* Na4HgAs2 (sodium mercury arsenide) [Immm]: a fit to the RPA's screening (on r2SCAN's bands) inverse screening length 0.98 Å⁻¹
* Rb2HgSiS4 [I-42m]: a fit to the RPA's screening (on r2SCAN's bands) inverse screening length 1.23 Å⁻¹
* Hg2P2Se6 [C2/c]: a fit to the RPA's screening (on r2SCAN's bands) inverse screening length 1.17 Å⁻¹
* NaInSe2 (sodium indium selenide) [R-3m]: a fit to the RPA's screening (on r2SCAN's bands) inverse screening length 1.20 Å⁻¹